Calculated properties

LiNiAsO₄ (Pnma, #62) was studied in r2SCAN+U, where its distance to the next valence band of its spin equals 0.00 eV.
KV4(P4O13)(PO4)(P2O7) (P-1) was studied in r2SCAN+U, where its distance to the next valence band of its spin equals 0.06 eV.
Within DFT (r2SCAN), BaMnSi2S6 (C2/c) is found to have a distance to the next valence band of its spin of 0.00 eV.
Within r2SCAN+U, manganese tungsten oxide (MnWO₄) (P2₁/c, #14) is found to have a distance to the next valence band of its spin of 0.00 eV.
Within DFT (r2SCAN), PaPuO4 (R-3m) is found to have a distance to the next valence band of its spin of 0.00 eV.
Within DFT (r2SCAN), Cu₂OCl₂ (Fddd, #70) is found to have a distance to the next valence band of its spin of 0.00 eV.
Within r2SCAN+U, TlCoF3 (Pm-3m) is found to have a distance to the next valence band of its spin of 0.00 eV.
Within DFT (r2SCAN), MnGa2S4 (I-4) is found to have a distance to the next valence band of its spin of 0.11 eV.
Within r2SCAN+rVV10, Sr₂MnZrSe₅ (Cmc2₁, #36) is found to have a distance to the next valence band of its spin of 0.04 eV.
Cs₄NaNp₃O₁₂ (Immm, #71) was studied in DFT (r2SCAN), where its distance to the next valence band of its spin equals 0.66 eV and its distance to the valence top of the other spin equals 0.06 eV.
KSeF6 (R-3m) was studied in DFT (r2SCAN), where its distance to the next valence band of its spin equals 0.00 eV.
Within r2SCAN+U, Mg₃₀NbVO₃₂ (P4/mmm, #123) is found to have a distance to the next valence band of its spin of 0.00 eV and a distance to the valence top of the other spin of 1.01 eV.
Within r2SCAN+rVV10, Tl₃Re₂NBr₁₀ (I4/mmm, #139) is found to have a distance to the next valence band of its spin of 0.00 eV.
Ca₂CuTeO₆ (P2₁/c, #14) was studied in DFT (r2SCAN), where its distance to the next valence band of its spin equals 0.00 eV.
Within r2SCAN+rVV10, KLiSbBr₆ (P312, #149) is found to have a distance to the next valence band of its spin of 0.90 eV.
Within DFT (r2SCAN), NpTaO₄ (P2/c, #13) is found to have a distance to the next valence band of its spin of 0.00 eV.
Ni₂O(SO₄) (C2/m, #12) was studied in r2SCAN+U, where its distance to the next valence band of its spin equals 0.26 eV.
Cs2ZnVS4 (Fddd) was studied in r2SCAN+rVV10, where its distance to the next valence band of its spin equals 0.01 eV.
Within r2SCAN+U, Bi₆FeNb₃O₁₈ (P1, #1) is found to have a distance to the next valence band of its spin of 0.04 eV.
Within DFT (r2SCAN), La₃FeInS₇ (P6₃, #173) is found to have a distance to the next valence band of its spin of 0.79 eV.
Within r2SCAN+U, LiMn(PO4)(OH) (P-1) is found to have a distance to the next valence band of its spin of 0.22 eV.
Within r2SCAN+rVV10, Na₂PaBr₆ (P4₂/mnm, #136) is found to have a distance to the next valence band of its spin of 0.00 eV and a distance to the valence top of the other spin of 2.02 eV.
AgCr₅S₈ (P2₁/m, #11) was studied in DFT (r2SCAN), where its distance to the next valence band of its spin equals 0.03 eV.
Rb2KUF6 (P21/c) was studied in r2SCAN+U, where its distance to the next valence band of its spin equals 0.00 eV.